At the PBE0-D3(BJ) level, the gas-phase reaction Sn(NH2)3(NMe2) → Sn(NH2)3 + NMe2 shows an initial-state Sn-N bond length for the ligand that is lost of 2.017 angstrom, a summed Wiberg-Mayer bond order to the departing ligand of 0.78, a relaxed force constant of the cleaved bond, before cleavage of 271 N/m, a QTAIM charge of the leaving ligand in the reactant of -0.54 e and an electronic bond dissociation energy without fragment relaxation of 264 kJ mol⁻¹.